DFT results

PBEsol+D3 run on GeS2 (space group P42/nmc), C replacing S (C_S), site fraction 1/16 (remark: doubtful: it includes the strain energy of another functional's geometry) finished: substitution energy = 5.0 eV
DFT-LDA run on Mo2Ga2C (space group P63/mmc), Al replacing Ga (Al_Ga), site fraction 1/16 (remark: doubtful: it includes the strain energy of another functional's geometry) finished: substitution energy = 0.0 eV
r2SCAN+D3(BJ) run on Rb5NaO2Te (space group P4/mmm), As replacing Te (As_Te), site fraction 1/4 finished: substitution energy = 2.9 eV
DFT-LDA run on Sr2Ir2InSi (space group P4mm), Ba replacing Sr (Ba_Sr) (9-fold site), site fraction 1/8 (remark: doubtful: it includes the strain energy of another functional's geometry) finished: substitution energy = 0.3 eV